Crystal	Space group	Theory	Result
Mg₂IrAu	I4/mmm, No. 139	r2SCAN	electrons per atom (filled shells, Ir 5d) 8.7; band centre from the Fermi level (filled shells, Ir 5d) -2.03 eV; electrons per atom (filled shells, Au 5d) 9.8; band centre from the Fermi level (filled shells, Au 5d) -5.29 eV
Ni₃Ga₂Al	P4/mmm, No. 123	r2SCAN	shear modulus 61.7 GPa; Young's modulus 166 GPa; Poisson ratio 0.34; density 8.00 g/cm³; hydrostatic bulk modulus 178 GPa; universal anisotropy index 3.2
TaV5Ir2	P-4m2	r2SCAN	energy of formation -0.53 eV/atom
Ta4W3	I4/mmm	r2SCAN	elastic constant (C11) 361 GPa; elastic constant (C12) 198 GPa; elastic constant (C13) 183 GPa; elastic constant (C33) 343 GPa; elastic constant (C44) 71.3 GPa; elastic constant (C66) 71.6 GPa
DyHg3	P63/mmc	r2SCAN	permittivity at 633 nm (ε1) -14; permittivity at 633 nm (ε2) 14
Ta₂CrB₆	P6/mmm, No. 191	r2SCAN	nearest neighbours (B–B) 1.77 Å; nearest neighbours (Cr–B) 2.33 Å; nearest neighbours (Ta–B) 2.41 Å
Au₃NbTe₄	P4̄3m, No. 215	r2SCAN+rVV10	electron density of states mass 5.4 m_e; effective density of conduction states at 300 K 3.2e+20 per cm³; distance to the next conduction band 0.11 eV; hole mass 0.46 m_e; hole density of states mass 0.91 m_e; effective density of valence states at 300 K 2.2e+19 per cm³
Cu2MgMnS4	I-42m	r2SCAN	width of hyperbolic range 0.00 eV; mean interband ε2 from 800 to 2500 nm 13
CeNi₂Al₃	P6/mmm, No. 191	r2SCAN	energy of formation -0.61 eV/atom
Rh₄Zn₂SnGe	P4/mmm, No. 123	r2SCAN	mean Bader charge (Rh) -0.57 e; mean Bader charge (Zn) 0.53 e; mean Bader charge (Sn) 0.76 e; mean Bader charge (Ge) 0.45 e
Ba₂Cu₂RuO₆	Cm, No. 8	r2SCAN+U	nearest neighbours (Cu–O) 1.85 Å; nearest neighbours (Ru–O) 1.91 Å; nearest neighbours (Ba–O) 2.66 Å
CsPo₂O₆	Fd3̄m, No. 227	r2SCAN	permittivity at 633 nm (ε1) 2.5; permittivity at 633 nm (ε2) 0.78
C₁₅H₁₈N₂O₄	P1̄, No. 2	r2SCAN+rVV10	electron mass (at 8° from the normal to the ab plane) 2.5 m_e; electron mass (at 7° from b) 11 m_e; electron mass (at 3° from the normal to the bc plane) 41 m_e
C4H7AsO2S2	Fdd2	r2SCAN with spin–orbit coupling	valence spin splitting 0.00 meV; conduction spin splitting 1 meV
C₃₂H₂₆O₂	P1̄, No. 2	r2SCAN+rVV10	mean electron mass 5.70 m_e
CuAgIn₄	I4/mcm, No. 140	r2SCAN	absorption of a small sphere in water (400 to 700 nm) 7.5 μm²/μm³; absorption of a small sphere in water (700 to 1350 nm) 2.2 μm²/μm³